First-principles data

We ran SevenNet-0+D3(BJ) (machine-learned potential) on In$_3$PAs$_2$ (I$\bar{4}$m2, #119) and found that its heat of formation is -0.17 eV/atom. We ran vdW-DF on Hf4ZrS9Se (P3m1) and found that its average electron effective mass is 0.76 m₀. We ran vdW-DF2 on NaBaLaBr6 (P3) (remark: doubtful: it includes the strain energy of another functional's geometry) and found that its heat of formation is -2.32 eV/atom. When MgPb$_3$Se$_2$Te$_2$ (Cmm2, #35) is calculated with DFT-PBEsol, the K$_0$ is 41 GPa.